ZnCN2 in R-3m was studied in B3PW91, where its calculated minimum direct energy gap equals 5.024 eV.
Within SCAN, beta-SnS in Cmcm (-0.8% uniaxial strain along [010]) is found to have a calculated minimum direct energy gap of 0.845 eV. Experimentally, unstrained SnS (orthorhombic, Pnma) has a smallest direct gap of 1.3 eV.
Within RS-DDH, CTe2 (carbon ditelluride) in Pbcn is found to have a calculated minimum direct energy gap of 1.928 eV.
Within vdW-DF-cx, AlNbO4 (aluminium niobate) in P2_12_12 ((100) plane strained biaxially by -0.5%) is found to have a calculated minimum direct energy gap of 2.439 eV.
CGeSi6Sn4 in P1 ((010) plane strained biaxially by -1.5%) was studied in HSE06 hybrid DFT, where its calculated minimum direct energy gap equals 0.327 eV.
Within HSE06 hybrid DFT, HfWO4 in I41md (remark: doubtful) is found to have a calculated minimum direct energy gap of 0.499 eV.
C6H14P4O4Te2 in P-1 (+2.4% biaxial strain in the (001) plane) was studied in DD-r2SCANH, where its calculated minimum direct energy gap equals 1.858 eV.
AgCd2InSe4 in Cm was studied in HSEsol, where its calculated minimum direct energy gap equals 0.611 eV.